Computed values

a-Ga2O3, O atom (bonded to 3 Ga; 2.41 Å from the defect) at an O vacancy holding two H (charge +2; as one H on metal and a hydroxyl; the missing O was bonded to 4 Ga; nearest metals Ga at 1.8 Å, Ga at 2.1 Å, Ga at 2.2 Å, Ga at 2.4 Å and Ga at 3.3 Å) by r²SCAN (remark: such values missed their lab check; a learned potential made the glass) -> ¹⁷O quadrupolar coupling constant C_Q 5.33 MHz, quadrupolar asymmetry 0.65
low-density amorphous InGaZnO4 (5.53 g/cm³), O atom (bonded to 1 Ga and 2 Zn; 3.29 Å from the defect) at an O vacancy holding two H (charge 0; as two H on metals; the missing O was bonded to 1 Ga and 2 Zn; nearest metals Zn at 1.7 Å, Ga at 2.2 Å, Zn at 2.6 Å, Zn at 3.3 Å and Ga at 3.7 Å) by HSE06 on r²SCAN geometries (remark: such values missed their lab check; a learned potential made the glass; includes a lasting rearrangement of the glass) -> ¹⁷O quadrupolar coupling constant C_Q 5.97 MHz
amorphous phase of In-Ga-Zn-O with 3:1:1 cation stoichiometry, O atom (bonded to 3 In and 1 Zn; 2.85 Å from the defect) at an O vacancy holding one H (charge +1; as H on metal; the missing O was bonded to 2 In and 1 Zn; nearest metals In at 1.9 Å, In at 2.2 Å, Zn at 3.0 Å, Ga at 3.2 Å and In at 3.7 Å) by r²SCAN (remark: such values missed their lab check; a learned potential made the glass; includes a lasting rearrangement of the glass) -> ¹⁷O quadrupolar coupling constant C_Q 3.03 MHz, quadrupolar asymmetry 0.85
a-GaZnO (Ga:Zn = 1:2), O atom (bonded to 2 Ga and 1 Zn; to 2 Ga and 2 Zn without the defect; 3.30 Å from the defect) at an O vacancy (charge 0; the missing O was bonded to 1 Ga and 2 Zn; nearest metals Ga at 1.5 Å, Zn at 1.6 Å, Zn at 2.0 Å, Ga at 3.1 Å and Zn at 3.6 Å) by r²SCAN (remark: such values missed their lab check; a learned potential made the glass) -> ¹⁷O quadrupolar coupling constant C_Q 4.37 MHz, quadrupolar asymmetry 0.15